| Crystal | System | Functional | Remark | Integrated IR absorption intensity per cell, polarised along the surface normal [km/mol] |
|---|---|---|---|---|
| α-cristobalite SiO2(101) with 4.9 single silanols per nm² | band of the torsion of OH bonded to Si (one mode per cell) at the reacting site before the step Hf-O-H* + SiCl4 → Hf-O-SiCl3* + HCl (earlier: HfCl4 binds at O-H and loses Cl as HCl, then H2O replaces the grafted group's Cl with OH, releasing HCl (three times)), 1.6 nm² cell | r²SCAN+rVV10 | not checked against measurements | 24 |